Computed values

Calculations on a neutral Al-on-Pt antisite (AlPt) in PtInAl intermetallic (F-43m) (24-atom cell) with vdW-DF-cx yield a density of states within about 0.4 eV of the Fermi energy of 0.368 states/eV per atom. Calculations on α-gallium mononitride with SevenNet-l3i5 (machine-learned potential) yield an E_f of -0.5 eV/atom. In experiments on it, the formation enthalpy is -37.7 kcal/mol, or -0.817 eV/atom (standard heat of formation extracted from N2 equilibrium pressure curve, equilibrium N2 pressure). With PBEsol, we obtain for the SnSi₂Ge₃ (11-20) surface (P3m1) (4.1 Å film, hydrogen-capped) an ionization energy of 5.0 eV. Calculations on the CuPt-ordered Ga₂AsSb (11-20) surface (10.4 Å film) with PBE (remark: doubtful: it includes the strain energy of another functional's geometry) yield a surface energy σ of 0.4 J/m². With PET-OMAD-S (machine-learned potential), we obtain for BaSn5 (P6/mmm) an E_f of -0.4 eV/atom. Calculations on a film with its surfaces parallel to the (100) planes of cerium iron silicide CeFeSi (about 8 Å thick (on the ordered crystal's own axes), with Sn for the outermost Si) with PBEsol yield a theoretical VBM–CBM gap of 0.0 eV. With revPBE+D3(BJ), we obtain for α-cristobalite GeO2 (P41212) (remark: doubtful: it includes the strain energy of another functional's geometry) an E_f of -1.6 eV/atom. When GeO2 (phase not stated) is measured, the formation enthalpy is -536.8 kJ/mol (298 K). With LDA, we obtain for an ultrathin sheet of rhombohedral tungsten(IV) sulfide (1 layer) an E_f of -1.0 eV/atom. Calculations on an ultrathin sheet of Cr₂SbBr₂I (Pmm2) (1 layer) with rev-vdW-DF2 yield a net spin moment of 1.1 Bohr magnetons per atom. With r²SCAN+rVV10, we obtain for a neutral Al vacancy (site 6 of 6) in Ti2TaNbAl12 (Pmmm) (32-atom cell, from the pure elements) (remark: doubtful: it includes the strain energy of another functional's geometry) a defect formation energy of 3.1 eV. With r²SCAN, we obtain for FeB-type TiSi (Pnma) (remark: doubtful: it includes the strain energy of another functional's geometry) an E_f of -0.8 eV/atom. Measurements on it find a formation enthalpy of -39.2 kcal/mol (orthorhombic). With PET-OMat-S (machine-learned potential), we obtain for the tungsten ruthenium oxide WRuO₄ (P-42₁m) (remark: without LO-TO splitting) an ω_max(Γ) of 773 cm⁻¹. Calculations on HfSn2S5Se (Cm) with rev-vdW-DF2 yield an effective mass of electrons of 0.57 m_e. Calculations on a P dopant on a Se site (PSe) (site 2 of 4) in WSSe (P3m1) (1 in 12) with PBE (remark: doubtful: it includes the strain energy of another functional's geometry) yield a ΔE_sub of 1.2 eV. With rSCAN, we obtain for YScIn₂Al₂N₆ (C2) (remark: doubtful: it includes the strain energy of another functional's geometry) an alloy formation enthalpy from the Imm2 parent compounds ScInAlN₃ and YInAlN₃ of 5.319 meV per atom. Calculations on Mn₄SbAs₃ (P-6m2) with PBE yield a density of states within about 0.4 eV of the Fermi energy of 0.694 states/eV per atom, a near-E_F spin polarization of -15.97 % and a maximum site-projected spin moment of 3.076 Bohr magnetons.